Calculated properties

When Ir2CoAl (P3m1) is calculated with HSE06 (remark: doubtful: the cells may be in different spin or electronic states, so their differences needn't come from the stated change), the net spin moment is 0.27 Bohr magnetons per atom.
When Pt2Ni (I4/mmm, tetragonal) is calculated with HSE06, the net spin moment is 0.57 Bohr magnetons per atom.